Simulation summary

When CrSeI in P63mc, hexagonal is calculated with r²SCAN+rVV10, the E_f is -0.70 eV per atom. We ran LDA on FeSi-type PdAl (compare: mixture) and found that its volume V calculated within the local density approximation (LDA) is 13.90 Å3/atom and its E_f (LDA) is -0.965 eV per atom. Experiment gives PdAl (phase not stated) a formation enthalpy of -39 kcal/mol (298 K). When LaZnPO in P4/nmm, tetragonal is calculated with r²SCAN, the volume per atom is 18.1 Å3/atom. We ran r²SCAN+U on CaFe2O4 in R-3, rhombohedral and found that its largest atomic magnetic moment is 3.70 μ_B, its magnetic polarization J is 0.00 T and its min(E_non-FM) − EFM is -294 meV per magnetic atom. Measurements on CaFe2O4 (Pnma) find an ordered moment of 4 μB (for Fe, 4.2 K). When KMnVO4 in P321, trigonal (gap: HSE06, wavelength: 589, thickness: 500) is calculated with r²SCAN+U, the calculated EP at the smallest direct gap is 0.17 eV. We ran HSE on Cu3BS3 in Cc, monoclinic and found that its calculated direct band gap is 2.57 eV. When K2MnPdF6 in Fm-3m, cubic is calculated with r²SCAN+U, the largest atomic magnetic moment is 4.07 μ_B, the magnetic polarization J is 0.23 T and the min(E_non-FM) − EFM is 59 meV per magnetic atom. When Cs2HfTe3 in Ima2 is calculated with GGA-PBE, the crystal density is 5.31 g/cm³, the decomposition energy (negative if stable) is -85 meV per atom and the atomization energy per atom is 3.53 eV per atom. We ran r²SCAN on UBeAl in C2/m, monoclinic and found that its volume per atom is 16.5 Å3/atom. We ran r²SCAN+U on NbVMoO8 in P1, triclinic and found that its E_f is -2.35 eV per atom. When Co3Se2S in Pmmn, orthorhombic (spin-restricted) is calculated with r²SCAN, the crystal density is 5.74 g/cm³, the atomization energy per atom is 3.92 eV per atom and the D(EF) is 0.904 per eV per atom. When Rb2HgPdCl6 in I4/mmm is calculated with r²SCAN+rVV10, the E_f is -1.42 eV per atom. When LaVS3 in Pnma, orthorhombic (double counting: following, kelvin: 600) is calculated with PBEsol+DMFT at 600 K, the proportion of states on the magnetic ions at that gap's poorer edge is 0.0 %. We ran HSE on AuAsTe in Pca21, orthorhombic and found that its calculated direct band gap is 0.92 eV. When LiCu3ZrSe4 in P-43m, cubic is calculated with r²SCAN+rVV10, the net spin moment is 0.00 μB per atom. We ran HSE on α-BaZn2As2 in Pnma and found that its calculated direct band gap is 0.73 eV. When CaEuZr2O6 in Pmc21, orthorhombic is calculated with r²SCAN, the largest atomic magnetic moment is 6.64 μ_B, the magnetic polarization J is 0.00 T and the min(E_non-FM) − EFM is -2 meV per magnetic atom. We ran HSE on kesterite Cu2ZnSiS4 and found that its bulk modulus calculated with the HSE06 hybrid functional is 79 GPa, its shear modulus (HSE06) is 36 GPa and its elastic modulus E at the HSE06 level is 94 GPa. We ran r²SCAN on CsCo2ClF5 in Ima2, orthorhombic and found that its volume per atom is 17.1 Å3/atom. We ran GGA-PBE on NaCeSe2 in R-3m, rhombohedral and found that its net spin moment is 0.25 μB per atom. We ran r²SCAN, at 300 K with vibrations on BeGeN2 in Pna21, orthorhombic and found that its r2SCAN volume at room temperature including vibrational effects is 9.29 Å3/atom. We ran r²SCAN+rVV10 on BaRu2O6 in P-31m, trigonal and found that its crystal density is 5.45 g/cm³, its decomposition energy (negative if stable) is -17 meV per atom and its atomization energy per atom is 5.33 eV per atom. We ran r²SCAN+U on Pr2CoRuO6 in P21/c and found that its crystal density is 7.22 g/cm³ and its decomposition energy (negative if stable) is -23 meV per atom. We ran r²SCAN on CeFe2Rh13 in R-3m, rhombohedral and found that its volume per atom is 14.3 Å3/atom.